Calculated properties

wurtzite AlN in P63mc, hafnium substitutional on aluminum (Hf_Al), charge 0, spin 1/2, about Cs symmetry, nucleus: Al with 4 N at 1.87 to 1.89 Å, 3.26 Å from the atom with the most spin / PBEsol on HSE06 geometries (remark: the isotropic part lacks core polarization) / isotropic component of the aluminum-27 hyperfine interaction 43.1 MHz / ²⁷Al dipolar hyperfine coupling b (A∥ = a_iso + 2b) 1.41 MHz
corundum (Al2O3), ruthenium at an interstitial site (Ru_i), charge 0, spin 1, about S6 symmetry, nucleus: Al with 6 O at 1.84 to 1.98 Å, 3.69 Å from the atom with the most spin, mean of 6 alike / r²SCAN on HSE06 geometries (remark: the ground state is unsure; the isotropic part lacks core polarization) / isotropic component of the aluminum-27 hyperfine interaction 3.70 MHz / ²⁷Al dipolar hyperfine coupling b (A∥ = a_iso + 2b) 0.49 MHz